r2SCAN meta-GGA predicts that YCaSeS (R3m, #160) has a V/N of 23.3 Å³ per atom.